First-principles data

Calculations on a Cl atom (bonded to Ti of the surface) of the adsorbed product of the step HfCl4 → HfCl3* + Cl* on bare TiN(100) surface (θ = 0.86 nm⁻²) with r2SCAN+rVV10 (remark: the program warned about the relaxation's electronic state; the product may have lower forms) yield a bond length Cl-Ti (to the surface) of 2.35 Å and a height above the adsorbate-free surface's top heavy atom of 2.4 Å.
Calculations on a Cl atom (bonded to Ti, and to 2 Ru of the surface; one of 2 alike) of intact adsorbed TiCl4 on clean Ru(0001) (θ = 0.99 nm⁻²) with r2SCAN+rVV10 yield a bond length Cl-Ti of 2.47 Å, a bond length Cl-Ru (to the surface) of 2.57 Å and a height above the adsorbate-free surface's top heavy atom of 2.2 Å.